Compound & Symmetry & System & Functional & Result \\
\hline
HgZn4Te5 & P21 & carriers: both & DFT-HSE06 & min[E$_{VB1}$(k) − E$_{VB2}$(k)] for the top two valence bands near the VBM (HSE06) 0.06 eV; larger of the average electron and hole effective masses in HSE06 0.44 m0 \\
Al2 Ge2 Sr1 & Pnma & - & DFT-r2SCAN & density ρ 4.17 g/cc; crystal binding energy relative to isolated atoms 3.79 eV/atom; N(E$_F$) 0.041 per eV per atom \\
Mg4ZnS5 & P3m1 & - & DFT-HSE06 & magnetic moment 0.00 μB/atom \\
Ce2 O2 Te1 & I4/mmm & - & DFT-r2SCAN & E$_{form}$ -3.21 eV/atom \\